Simulation summary

| compound | space group | case | theory | lowest optical phonon at the zone centre (negative if imaginary) [cm⁻¹] |
|---|---|---|---|---|
| TaMo2TiSi4 | Pmm2 | uniaxial strain ∥ [010]: -1.5% | GGA-PBEsol | 67.08 |